First-principles data

Crystal	Theory	Valence band offset ΔEv (positive if lower in WS₂) [eV]	Conduction band offset ΔEc (positive if lower in WS₂) [eV]
Fm-3m CaS(100) on P63/mmc WS2(0001)	r2SCAN+rVV10 with HSE06 band edges	0.0570	1.95